crystal  symmetry  case  method  remark  largest moment of an atom by PBEsol+U+V [μB]
RbFeAl2F9  Cmmm  element: Fe  PBEsol+U+V (U and V by linear response)  -  3.28
BiCuO3  R3c  element: Cu  PBEsol+U+V (U and V by linear response)  -  0.77
rock-salt cobalt monoxide  Fm-3m  element: Co  PBEsol+U+V (U and V by linear response)  -  2.60
CoVSiO5  Cc  element: V  PBEsol+U+V (U and V by linear response)  -  2.59
monoclinic bismuth manganese trioxide  C2/c  element: Mn  PBEsol+U+V (U and V by linear response)  -  3.49
AlCrO2(OH)2  Pm  -  PBEsol+U+V (U and V by linear response)  -  2.46
NaMnAs  P4/nmm  element: Mn  PBEsol+U+V (U and V by linear response)  -  4.27
CrVCl4  C2/c  element: V  PBEsol+U+V (U and V by linear response)  -  3.48
CaMn(CO3)2  R-3  element: Mn  PBEsol+U+V (U and V by linear response)  -  4.29
BaCoO2  P3121  -  PBEsol+U+V (U and V by linear response)  -  2.40
MnV5O6  Pmmm  element: V  PBEsol+U+V (U and V by linear response)  -  4.21
Mn2VO5  C2/c  element: Mn  PBEsol+U+V (U and V by linear response)  -  4.17
V2O5  Cc  element: V  PBEsol+U+V (U and V by linear response)  -  0.00
KCuVF7  C2/c  element: Cu  PBEsol+U+V (U and V by linear response)  -  0.81
SrNiTeO6  P312  element: Ni  PBEsol+U+V (U and V by linear response)  -  0.00
vanadyl difluoride (VOF2)  P4/nmm  element: V  PBEsol+U+V (U and V by linear response)  -  0.73
vanadium ferrite (Fe2VO4)  Imma  element: Fe  PBEsol+U+V (U and V by linear response)  -  3.69
Sm2CuFeO6  P2_1/c  element: Fe  PBEsol+U+V (U and V by linear response)  4f moments left out  3.79
FeBrCl  P2/m  element: Fe  PBEsol+U+V (U and V by linear response)  -  3.62
scheelite-type CaMoO4  I41/a  element: Mo  PBEsol+U+V (U and V by linear response)  -  0.00
double perovskite Ba2CoWO6  -  -  PBEsol+U+V (U and V by linear response)  -  2.65
FeB2O4  P-1  element: Fe  PBEsol+U+V (U and V by linear response)  -  3.47
Rb2NaNiF6  I4/mmm  element: Ni  PBEsol+U+V (U and V by linear response)  -  0.84
Ni7O8  Fm-3m  element: Ni  PBEsol+U+V (U and V by linear response)  -  1.68
hexagonal perovskite barium nickel trioxide  -  element: Ni  PBEsol+U+V (U and V by linear response)  -  0.00
Ca2FeO4  Pbca  element: Fe  PBEsol+U+V (U and V by linear response)  -  3.36
SrCaFeF6  Imm2  -  PBEsol+U+V (U and V by linear response)  -  3.59
FeOCl2  P1  element: Fe  PBEsol+U+V (U and V by linear response)  -  3.83
ordered Rb0.5Na0.5FeO2  P2_1  element: Fe  PBEsol+U+V (U and V by linear response)  -  3.57
LiSr2FeN2  P4_2/mnm  element: Fe  PBEsol+U+V (U and V by linear response)  -  2.60
bunsenite (nickel monoxide)  -  element: Ni  PBEsol+U+V (U and V by linear response)  -  1.67
V2SiO4  Fd-3m  element: V  PBEsol+U+V (U and V by linear response)  -  2.21